formula, space group, functional, remark, net spin moment [μB/atom]
LiAgVO₄, No. 74, r²SCAN, the magnetic order is undecided, 0.14